compound & space group & functional & absolute value of eQV_zz/h at the nickel nucleus [MHz] & maximum nickel nuclear quadrupole resonance (NQR) frequency [MHz] \\
\hline
VNiRh6 & I4/mmm & DFT-r2SCAN & 1.07 & 0.537 \\